Computed values

[rev-vdW-DF2//r2SCAN+rVV10] bare Ru(0001) surface, reaction Ru(EtCp)2 → C14H17Ru* + H* (by C-H scission; Ru(EtCp)2 = bis(ethylcyclopentadienyl)ruthenium) at a full inhibitor layer of (tert-butyl)(dimethylamino)dimethylsilane (bound by SiMe2(tBu)(NMe2) → SiC8H20N* + ½ H2; 1.9 per nm²), less one molecule per cell,, 1.57 nm² cell (remark: not checked against measurements; an unconfirmed saddle; the inhibitors move aside, over an unknown barrier): transition-state energy (relative to the separated reactants) = -1.02 eV, activation barrier (from the adsorbed state) = 0.38 eV, shift of the transition-state energy by the inhibitor (inhibited less uninhibited surface, each at its best site) = 0.81 eV
[optB88-vdW//r2SCAN+rVV10] amorphous HfO2 with 6.7 OH/nm², reaction O-[C3H9Si]* + HfCp(OMe)3 → O-Hf(C5H5)(OMe)2* + [C3H9Si]OMe (HfCp(OMe)3 = (cyclopentadienyl)trimethoxohafnium) at a full inhibitor layer of (dimethylamino)trimethylsilane (bound by SiMe3(NMe2) + H* → SiC3H9* + C2H7N; 2.5 per nm²), less one molecule per cell,, 1.19 nm² cell (remark: not checked against measurements; from a constrained structure, not a true saddle; one patch of a glass that a learned potential made): transition-state energy (relative to the separated reactants) = -0.38 eV, activation barrier (from the adsorbed state) = 1.27 eV
[HSE06-D3(BJ)//r2SCAN+rVV10] a-Si3N4 with 4.3 NH2/nm² and 4.3 NH/nm², reaction N-H* + HfCl4 → N-HfCl3* + HCl at a full inhibitor layer of pinacolborane (bound by HBpin + H* → BC6H12O2* + H2; 1.7 per nm²), 1.16 nm² cell (remark: not checked against measurements; an unconfirmed saddle; its edge-sharing tetrahedra may be unusually reactive; one patch of a glass that a learned potential made; the slab has a lower form): transition-state energy (relative to the separated reactants) = -0.61 eV, activation barrier (from the adsorbed state) = 1.26 eV, shift of the transition-state energy by the inhibitor (inhibited less uninhibited surface, each at its best site) = 0.88 eV
[HSE06-D3(BJ)//r2SCAN+rVV10] amorphous Al2O3 with 7.2 OH/nm², reaction O-[C3H9Si]* + WOCl4 → O-WOCl3* + [C3H9Si]Cl at a full inhibitor layer of (dimethylamino)trimethylsilane (bound by SiMe3(NMe2) + H* → SiC3H9* + C2H7N; 2.7 per nm²), less one molecule per cell,, 1.11 nm² cell (remark: not checked against measurements; one patch of a glass that a learned potential made; the slab has a lower form): transition-state energy (relative to the separated reactants) = -0.11 eV, activation barrier (from the adsorbed state) = 1.42 eV, reaction energy (from the separated reactants to the adsorbed products) = -1.64 eV, reaction energy (from the separated reactants to the separated products) = -0.95 eV
[rev-vdW-DF2//r2SCAN+rVV10] bare W(110) surface, reaction MoO2Cl2 → MoOCl2* + O* at a full inhibitor layer of aniline (bound by aniline → C6H6N* + ½ H2; 2.7 per nm²), 1.48 nm² cell (remark: not checked against measurements; a higher saddle may lie on the way; from a constrained structure, not a true saddle; other bonds change too): transition-state energy (relative to the separated reactants) = -2.58 eV, shift of the transition-state energy by the inhibitor (inhibited less uninhibited surface, each at its best site) = 1.79 eV
[optB88-vdW//r2SCAN+rVV10] clean TiN(100), reaction MoO2Cl2 → MoO2Cl* + Cl* at a full inhibitor layer of butanoic acid (bound by nPrCOOH → C4H7O2* + ½ H2; 5.6 per nm²), 1.78 nm² cell (remark: not checked against measurements; from a constrained structure, not a true saddle; its electronic state is in doubt): transition-state energy (relative to the separated reactants) = 2.39 eV, shift of the transition-state energy by the inhibitor (inhibited less uninhibited surface, each at its best site) = 5.88 eV
[HSE06-D3(BJ)//r2SCAN+rVV10] amorphous SiO2 with 4.1 OH/nm², reaction O-H* + Hf(NMe2)4 → O-Hf(NMe2)3* + HNMe2 (Hf(NMe2)4 = tetrakis(dimethylamido)hafnium) at a full inhibitor layer of (dimethylamino)dimethyl(octyl)silane (bound by SiMe2(nOct)(NMe2) + H* → SiC10H23* + C2H7N; 2.8 per nm²), 1.45 nm² cell (remark: not checked against measurements; a higher saddle may lie on the way; an unconfirmed saddle; one patch of a glass that a learned potential made; the slab has a lower form): transition-state energy (relative to the separated reactants) = 1.99 eV, activation barrier (from the adsorbed state) = 2.99 eV
[HSE06-D3(BJ)//r2SCAN+rVV10] amorphous WO3 surface bearing 4.1 OH groups per square nanometer, a model of the native oxide on W metal, reaction [C4H9O3P]H* + MoO2Cl2 → [C4H9O3P]MoO2Cl* + HCl at a full inhibitor layer of butylphosphonic acid (bound by BuPO3H2 + OH* → PC4H10O3* + H2O; 1.4 per nm²), 1.46 nm² cell (remark: not checked against measurements; one patch of a glass that a learned potential made): transition-state energy (relative to the separated reactants) = -0.23 eV, activation barrier (from the adsorbed state) = 0.59 eV, reaction energy (from the separated reactants to the adsorbed products) = -0.52 eV, reaction energy (from the separated reactants to the separated products) = -0.25 eV